Computed values

According to DFT (r2SCAN), Sr5Mn2N6 (space group C2/c, monoclinic) has a bulk modulus of 80 GPa.
At the r2SCAN+U level, ZrV3O9 (space group P2_1, monoclinic) shows a bulk modulus of 69 GPa.